Calculated properties

monoclinic K₂RuBr₂F₄ [C2/m] by r²SCAN => N_V (300 K) 1e+20 cm^-3, ΔE to next VB (same spin) 1.62 eV, magnitude of the VBM offset between spin channels 0.55 eV
Sc3In3TiS8 [R-3m] by r²SCAN => real part of the relative permittivity at 633 nm 8.6, optical dielectric constant (imaginary part, 633 nm) 6.7